compound & symmetry & system & functional & remark & result \\
\hline
bare hexagonal La2O3(0001) & - & reaction La* + Hacac(g) → La(acac)* + H* (on O) at a top La atom (originally bonded to 6 O), 1.20 nm² cell & ωB97M-V//r²SCAN+rVV10 & not checked against measurements & reaction energy of the ligand's uptake -2.03 eV \\
gaseous AlH(OSiH3) & - & name: hydrido(siloxo)aluminium & B2GP-PLYP-D3(BJ)//ωB97X-D3(BJ) & not checked against measurements & vertical ionization energy 7.90 eV; adiabatic ionization energy 6.94 eV; vertical electron affinity 0.81 eV; adiabatic electron affinity 1.20 eV; anion vertical detachment energy 1.73 eV \\
GeSi3 & P-4m2 & Na on Ge's site, an ordered alloy & r²SCAN with HSE06 band edges & such peaks were too low in GaN; this method missed its lab check on levels & emission peak if radiative (electron capture at charge +1) 0.51 eV \\
splitting of CH2OH* into CH2* and OH* on the scandium/silicon-terminated (010) face of ScSi (c the shortest axis, b the longest) & - & - & harmonic transition-state theory on optB88-vdW//rev-vdW-DF2 & the same calculation in rev-vdW-DF2 missed its lab check on barriers; the program warned about an electronic state & log10 of the backward rate constant in s⁻¹ (300 °C, per site at unit coverages) -2.9 \\
a 5-layer stack of BN in Ab Ca Ab Ca Ac stacking & - & sites lettered from the bottom, anions in capitals & r²SCAN+rVV10 & not checked against measurements & mean electrostatic potential at layer 2's atoms minus layer 1's (from the bottom) -90.3 mV; electron transfer upward from layer 1 to layer 2 2.99 ×10¹² cm⁻²; mean electrostatic potential at layer 3's atoms minus layer 2's (from the bottom) 118.2 mV; electron transfer upward from layer 2 to layer 3 -3.28 ×10¹² cm⁻²; mean electrostatic potential at layer 4's atoms minus layer 3's (from the bottom) -118.9 mV; electron transfer upward from layer 3 to layer 4 3.25 ×10¹² cm⁻² \\
Ta2N & P-31m & tin diffusion by exchange with a vacancy, on Ta's site, paired with a vacancy of Ta & RPBE on r²SCAN geometries & the same calculation in r2SCAN missed its lab check & activation energy of diffusion at a fixed vacancy concentration 3.20 eV \\
scission of the Si-N bond of Si(NH2)F2-N(SiH3)2 (a Si3N4 model cluster) by HF2⁻ in aqueous solution & - & 3 further explicit waters, etchant at 1 mol/L, associative path & PBE0-D3(BJ)/SMD//B3LYP-D4 & this method missed its lab check; the change with temperature is unreliable; probably overstates the barrier, as another protonated group would leave first; ωB97M-V's Si-N barriers are far below those from measured etch rates & log10 of the Eyring rate per bond in s⁻¹ (80 °C, 1 mol/L of etchant) 3.4 \\
gas-phase reaction e + TiF2(NH3) → TiF(NH3) + F⁺ + 2e & - & - & r²SCAN-D4//ωB97X-D3(BJ) & not checked against measurements; a ground state's spin is unsure & thermochemical threshold energy at 0 K 24.14 eV \\
isolated slab with 5 metal-atom layers built from bulk P42/nmc Hf0.5Zr0.5O2 in the (101) orientation & - & indexed on a 3.6 × 3.6 × 5.2 Å cell, Hf and Zr in alternate planes, with 1 HF taken up on each face per 45 Å² cell & r²SCAN+rVV10 & not checked against measurements; sensitive to the arrangement of H & mean bond length of F bound to 1 cation (at the face with the higher vacuum level) 1.95 Å; mean Bader charge of F bound to 1 cation (at the face with the higher vacuum level) -0.73 e; mean bond length of O bound to 3 cations (at the face with the higher vacuum level) 2.16 Å; mean Bader charge of O bound to 3 cations (at the face with the higher vacuum level) -1.33 e; mean bond length of O bound to 4 cations (at the face with the higher vacuum level) 2.21 Å; mean Bader charge of O bound to 4 cations (at the face with the higher vacuum level) -1.33 e \\
the gas-phase dissociative ionization e⁻ + nOctSH → CH3CH2CH2CH2CH2CH2CH2 + CH2SH⁺ + 2 e⁻ & - & parent molecule: 1-octanethiol & ωB97M-V//ωB97X-D3(BJ) & not checked against measurements & thermochemical threshold energy at 0 K 11.03 eV \\
bare W(110) versus amorphous SiO2 with 4.1 OH per nm² & - & initial uptake of tricarbonyl(trimethylenemethane)ruthenium after the inhibitor aniline (100 Pa; a full layer wherever it stays), precursor at 10 Pa & transition-state theory on rev-vdW-DF2//r²SCAN+rVV10 (no better than guessing on published processes) & this method missed its lab check on sticking probabilities; first steps on ideal surfaces, not a film's selectivity; one patch of a glass that a learned potential made; the reference surface relaxed to a lower form; the slab has a lower form; this approach missed its lab check on selectivity; uptake on W(110) may be too high & log10 of the uptake rate on W(110) over that on SiO2 (150 °C) 8.7 \\
an N dangling bond (backed by two Si) near the interface of Si2N2O on Si(001) & - & 0.9 Å into the amorphous Si2N2O from interface 1, total charge -1, reaction: N-H + H in a bond of the channel → bare N + H2 & r2SCAN & one path at one site in one model; the bonds that change differ from those named; only H's modes are counted; not checked against measurements & zero-point correction to the forward barrier (with hydrogen) -0.182 eV; zero-point correction to the forward barrier (with deuterium) -0.129 eV; zero-point correction to the reverse barrier (with hydrogen) -0.025 eV; zero-point correction to the reverse barrier (with deuterium) -0.018 eV; zero-point correction to the reaction energy (with hydrogen) -0.157 eV; zero-point correction to the reaction energy (with deuterium) -0.111 eV \\
Al(N(CH3)2)(C2H5) bound to the Al termination of γ-TiAl(110) & - & - & rev-vdW-DF2 & this method missed its lab check & formation energy (against Al(s), CH4(g), NH3(g) and H2(g)) 1.15 eV \\
bare (010) surface of NiSi (space group Pnma, b < a and b < c) & - & Al atom (bonded to 3 H and N, and to 2 Ni and Si of the surface) of intact adsorbed AlH3(NMe3), coverage 0.89 per nm² & r²SCAN+rVV10 & the thin slab distorts; the surface is metastable, as it has a lower form; at best metastable, as a reacted form is lower & shortest bond length Al-H 1.71 Å; longest bond length Al-H 1.79 Å; bond length Al-N 2.01 Å; shortest bond length Al-Ni (to the surface) 2.30 Å; longest bond length Al-Ni (to the surface) 2.34 Å; bond length Al-Si (to the surface) 2.65 Å \\
GaN & F-43m & interstitial sodium at an intrinsic stacking fault on the (111) plane, charge +1 & HSE06 on r²SCAN geometries & not checked against measurements & segregation energy (on the lowest site in the fault, negative if bound, from the side of the polar fault on which the guest's energy is lower) -0.830 eV \\
gaseous MoO2H & - & name: hydridodioxomolybdenum & PBE0-D3(BJ)//ωB97X-D3(BJ) & not checked against measurements & vertical ionization energy 9.33 eV; adiabatic ionization energy (the cation is rearranged) 7.92 eV; vertical electron affinity 1.74 eV; adiabatic electron affinity 2.25 eV; anion vertical detachment energy 2.89 eV \\
HCHO* → HCO* + H* on Al/Sc-terminated Al3Sc(111) & - & - & r²SCAN+rVV10//rev-vdW-DF2 & not checked against measurements & reaction energy (each species adsorbed separately) 0.43 eV \\
an extra Sn atom in amorphous Ru37Ta37N26 & - & relaxed from the largest voids, mean over sites & r2SCAN & a learned potential made the glass & Bader charge of Sn (at the easiest hop's saddle) 0.04 e; Bader volume of Sn (at the easiest hop's saddle) 20.4 Å³; magnetic moment of Sn (at the easiest hop's saddle) 0.0 μB; distance from Sn to its nearest atom (at the easiest hop's saddle) 2.40 Å \\
β-Si3N4 & - & bismuth atom occupying a silicon lattice site & r2SCAN & - & distance from the Bi atom to its nearest neighbour, N (charge 0) 2.15 Å; displacement of the Bi atom from the lattice site (charge 0) 1.89 Å; distance from the Bi atom to its nearest neighbour, N (charge -1) 2.15 Å; displacement of the Bi atom from the lattice site (charge -1) 1.86 Å; distance from the Bi atom to its nearest neighbour, N (charge -2) 2.19 Å; displacement of the Bi atom from the lattice site (charge -2) 2.03 Å \\
clean TiN(100) & - & reaction [CH3S]* + MoCl5 → Cl* + [CH3S]MoCl4 at a full inhibitor layer of methanethiol (bound by MeSH → CH3S* + ½ H2; 6.2 per nm²), 1.78 nm² cell & optB88-vdW//r²SCAN+rVV10 & not checked against measurements; other bonds change too & reaction energy (from the separated reactants to the separated products) -0.30 eV \\
aqueous conversion of [Ru(OH)3(H2O)3]⁺ (octahedral, triplet) to [Ru(OH)3(H2O)3]⁺ (octahedral, singlet) & - & - & LC-ωPBE-D3(BJ)/SMD//B3LYP-D4 with no outer waters & not checked against measurements & standard Gibbs energy change at 25 °C 20.7 kJ/mol \\
SiOCN (amorphous, 11 at% H, model formula Si40O40N18C10H14) & - & one HCl molecule & transition-state theory on r²SCAN+rVV10 & not checked against measurements; the glass is a bond-switching model; may hold only below about 10^3 Pa; for the intact gas, which may also react with the glass; uncertain by an order of magnitude or more; a real film may be far more permeable & log10 of the permeability in mol/(m s Pa) (dilute gas, 25 °C, median over 5 cells) -34.4 \\
cubic GaP & - & arsenic atom occupying a gallium lattice site, neutral & PBEsol & from a small supercell, whose images affect the defect strongly; the force constants are rough & stretching force constant between As and P (the 4 nearest P) 4.2 eV/Å² \\
layer of adsorbed (CH3)3CN on silicon-terminated Mo5Si3 (110) & - & 1.01 nm² cell & rev-vdW-DF2 & - & work function (4.0 per nm²) 3.24 eV; mean Bader charge per adsorbate (4.0 per nm²) -1.30 e \\
the gas-phase reaction ScF3 → ScF2 + F & - & - & a collision-limit estimate on ωB97M-V//PBE0-D3(BJ) & not checked against measurements & log10 of an upper bound on the high-pressure rate constant in s⁻¹ (200 °C) -55.2; log10 of an upper bound on the high-pressure rate constant in s⁻¹ (300 °C) -42.6; log10 of an upper bound on the high-pressure rate constant in s⁻¹ (400 °C) -33.7 \\
N_O in amorphous In-Zn oxide (In:Zn = 5:1) & - & at an O site originally bonded to In at 2.04 Å, In at 2.11 Å, In at 2.15 Å & DD-PBE0 & a learned potential made the glass; not checked against measurements, and a related check on crystals missed; a single hole may be bound too weakly; one site in one model & transition level below conduction band (+1/0) 1.21 eV; transition level below conduction band (0/-1) 0.51 eV; transition level above valence band (+1/0) 1.17 eV; transition level above valence band (0/-1) 1.87 eV \\
4H-SiC & - & cobalt atom occupying a silicon lattice site, 4H polytype, charge 0, spin 1/2, on the hexagonal site of Si, about Cs symmetry, nucleus: Si with 4 C at 1.88 to 1.90 Å, 3.06 Å from the atom with the most spin, mean of 4 alike & HSE06 & may be spin-contaminated & net spin on the atom (in its Voronoi cell) 0.000 electrons; net s spin on the atom (in its PAW sphere) 0.001 electrons; net d spin on the atom (in its PAW sphere) -0.003 electrons \\
amorphous InGaZnO4 with 6.9 OH groups/nm² & - & surface Ga atom (bonded to 5 O; 4.3 Å below the adsorbate-free surface's top heavy atom) beside intact adsorbed SiF4, coverage 0.86 per nm² & PBEsol ΔSCF on r²SCAN+rVV10 geometries & its lab check passed, but had no case like this; one small patch, and a learned potential made the glass; the surface is metastable, as it has a lower form; its calibration, in a metal, may not carry over; a bond of the surface opens & core-level Ga 2p3/2 binding energy (from the vacuum level of the adsorbate-free surface, calibrated to one measured line) 1121.72 eV \\
polar orthorhombic (Pca21) ZrO2 with Ga on 6.25% of the cation sites and F on 3.12% of the anion sites & - & stress-free, one quasi-random Zr30Ga2O62F2 cell & LDA & not checked against measurements & calculated band gap (counting any defect levels) 3.91 eV \\
clean Ru(0001) vs. hydroxylated m-ZrO2(-111) with 4.5 bridging OH/nm² & - & initial uptake of bis(ethylcyclopentadienyl)ruthenium after the inhibitor 3-hexyne (100 Pa; a full layer wherever it stays), precursor at 10 Pa & transition-state theory on rev-vdW-DF2//r²SCAN+rVV10 (no better than guessing on published processes) & this method missed its lab check on sticking probabilities; first steps on ideal surfaces, not a film's selectivity; this approach missed its lab check on selectivity; uptake on Ru(0001) is rough; uptake on ZrO2 is rough & log10 of the uptake rate on Ru(0001) over that on ZrO2 (150 °C) -2.9; log10 of the uptake rate on Ru(0001) over that on ZrO2 (250 °C) -2.3; log10 of the uptake rate on Ru(0001) over that on ZrO2 (350 °C) -1.9 \\
amorphous In-Zn oxide (In:Zn = 1:3) & - & Zn atom (neighbours O at 1.98, 2.04, 2.09 and 2.35 Å; nearest metal Zn at 2.76 Å; 1.94 Å from the defect) at an O vacancy (charge +1; the missing O was bonded to 1 In and 3 Zn; nearest metals Zn at 1.9 Å, Zn at 1.9 Å, Zn at 2.5 Å, In at 2.6 Å and In at 3.3 Å) & HSE06 on r²SCAN geometries & not checked against measurements; a learned potential made the glass; it may ionize in a larger cell; the isotropic part lacks core polarization; this form is never the stable one in HSE06 & isotropic ⁶⁷Zn hyperfine coupling 212 MHz; principal ⁶⁷Zn hyperfine value (smallest in size) 205 MHz; principal ⁶⁷Zn hyperfine value (middle in size) 206 MHz; principal ⁶⁷Zn hyperfine value (largest in size) 224 MHz \\
fluorosilicate glass (SiOF) with 7% F (modelled as Si36F8O68) & - & reaction Si-F + NH3 → Si-NH2 + HF of one molecule with one Si-F bond, at one 1.58 Å bond picked as typical, with the attacked Si bonded to F at 1.58, O at 1.60, O at 1.61 and O at 1.61 Å, and the leaving F to 1 Si & rev-vdW-DF2 on r²SCAN+rVV10 geometries & not checked against measurements; the glass is a bond-switching model & energy of the molecule beside the bond before it reacts (relative to the free gas and the empty glass) -0.32 eV \\